DFT results

## KAuS3 (C2/c)
r²SCAN results
volume: 27.2 Å³ per atom

## Mg4IrRhSn2 (P-6m2), Co substituting for Rh, 1 in 4
r²SCAN+rVV10 results
substitution energy: 1.70 eV

## Au5In6Sb4 (P1), neutral In-on-Au antisite (site 4 of 5), 30-atom cell, from the pure elements
r²SCAN results
defect formation energy: 0.68 eV

## LaBiO3 (P21/c)
GGA-PBEsol results
bulk modulus: 62 GPa

## Pb6STe2Se3 (C2/m)
MACE-MPA-0 (machine-learned potential) results
transverse speed of sound in a polycrystal: 1.663 km/s
elastic Debye temperature: 174.8 K

## ordered Mo0.75W0.25 (Fm-3m)
SevenNet-0 (machine-learned potential) results
energy of mixing from Mo and W in the Im-3m structure: -16.52 meV/atom

## Rh3GeBi2 (Cmc21), (100) surface, 17.4 Å film
r²SCAN+SOC results
density of states within about 0.2 eV of the Fermi level: 0.579 states/eV per atom

## CuIn2AsS2 (I-4m2), Se substituting for S, 1 in 10
r²SCAN+D4 results
substitution energy: 0.23 eV

## Au8Sn (I4/mmm)
vdW-DF2 results
density of states within about 0.4 eV of the Fermi level: 0.348 states/eV per atom

## K3ReC4N4O2 (P-1), neutral carbon vacancy (site 2 of 2), 28-atom cell, from the pure elements
vdW-DF2 results
remark: doubtful: it includes the strain energy of another functional's geometry
defect formation energy: 1.58 eV

## Ba6Ni5O15 (R32)
HSE06 results
calculated widest gap near the Fermi level: 2.423 eV
calculated gap between filled and empty levels: 2.423 eV
largest spin moment on one atom: 1.700 μB

## PdAu2Al6 (Immm), (001) surface, 6.3 Å film
r²SCAN+rVV10 results
work function: 4.64 eV

## Pd2P (Fm-3m)
r²SCAN+D3(BJ)-ATM results
volume: 15.2 Å³ per atom

## Rh2PtCuAl8 (C222)
LDA results
density of states within about 0.4 eV of the Fermi level: 0.410 states/eV per atom

## Ag2TeS (Cmc21), (100) surface, 4.4 Å film
r²SCAN results
calculated band gap: 1.44 eV

## Zn2InSiAs4 (Fmm2)
HSE06 results
density of states within about 0.4 eV of the Fermi level: 0.335 states/eV per atom

## MgCu4P2 (P42/mnm), (001) surface, 5.6 Å film
HSEsol results
work function: 5.38 eV

## AuAgIn (I4mm), magnesium-on-indium substitution, 20% Mg
r²SCAN results
density of states within about 0.4 eV of the Fermi level: 0.289 states/eV per atom

## GaAsS3Se (P1), neutral selenium-on-sulfur antisite (site 2 of 3), 36-atom cell
r²SCAN results
calculated widest gap near the Fermi level: 1.674 eV
calculated gap between filled and empty levels: 1.674 eV

## U4ReOsAl6 (P-3m1), (10-10) surface, 13.6 Å film
rVV10 results
calculated band gap: 0.00 eV

## L12 CrPt3 (Pm-3m), zirconium-on-chromium substitution, 1 in 8
r²SCAN results
density of states within about 0.4 eV of the Fermi level: 1.030 states/eV per atom
spin polarisation near the Fermi level: 45.89 %
net spin moment of the cell: 21.39 μB
largest spin moment on one atom: 3.276 μB

## RuIr8, (110) film, about 12 Å thick ({100} on the underlying cubic axes), with Co for the outermost Ir
GGA-PBEsol results
work function: 4.50 eV

## Hf2Zr5TaN8 (P1)
r²SCAN results
lattice constant a: 6.295 Å
lattice constant b: 6.308 Å
lattice constant c: 9.971 Å

## Mg6ZnIn2 (P-62m), (10-10) surface, 14.0 Å film
r²SCAN results
mean distance to the nearest neighbour: 2.884 Å
distance between the film's outermost nuclei: 12.04 Å
shortest distance between two atoms: 2.757 Å

## Cu2FeAlO4 (P-3m1), (11-20) surface, 7.0 Å film
r²SCAN results
electron affinity: 4.40 eV

## Au3Sb2 (P21/c), gallium-on-gold substitution (6-fold site), 1 in 18
GGA-PBEsol results
lattice constant a: 4.345 Å
lattice constant b: 8.043 Å
lattice constant c: 6.933 Å
mean distance from the doped site to its 6 nearest neighbours: 2.640 Å
change in volume per atom: -0.218 %

## Mg2Pd8Zn (P4/mmm)
PET-OMat-S (machine-learned potential) results
elastic constant C44: 52.27 GPa
Poisson's ratio (Hill average): 0.401

## Co6Cu (C2/m), (001) surface, 7.3 Å film
HSE06 results
net moment: 1.71 μB per atom

## Ag2In2Se3Te (C2), bromine-on-tellurium substitution, 1 in 4
r²SCAN results
lattice constant a: 13.63 Å
lattice constant b: 6.207 Å
lattice constant c: 6.274 Å
mean distance from the doped site to its 4 nearest neighbours: 2.944 Å
change in volume per atom: 0.727 %

## In2S (P31m), (10-10) surface, 17.1 Å film
BEEF-vdW results
electron affinity: 4.13 eV

## NbTi2SnS8 (C2), ultrathin sheet, 3 layers
r²SCAN+D3(BJ) results
work function: 5.76 eV

## MgZn2N2 (P-3m1), (10-11) surface, 7.7 Å film
HSE06 results
surface energy: 1.06 J/m²